{"formula": "perovskite BaZrO3 with 2 Na for Ba and 1 O vacancy in 8 formula units", "case": "lowest arrangement found, stress-free, space group Pmm2, pseudocubic axes a ≤ b ≤ c", "xc": "PBEsol on r2SCAN+rVV10 geometries", "remark": "not checked against measurements", "average Born effective charge of Ba along the a axis [e]": 2.56, "site-averaged b-axis Born effective charge of barium [e]": 2.68, "mean cc component of the Born effective charge tensor of Ba [e]": 2.74, "average Born effective charge of Na along the a axis [e]": 1.26, "site-averaged b-axis Born effective charge of sodium [e]": 1.11, "mean cc component of the Born effective charge tensor of Na [e]": 1.25}